Simulation summary

compound, system, functional, longest intra-adsorbate Ru-C bond length [Å], "r_max(C–C), adsorbate-internal bonds [Å]"
Ru(cymene)(chd) adsorbed on Ru(0001) precovered with 3.8 NH per nm², "1.59 nm² cell, chd: 1,3-cyclohexadiene, cymene: p-cymene", rev-vdW-DF2, 2.27, 1.54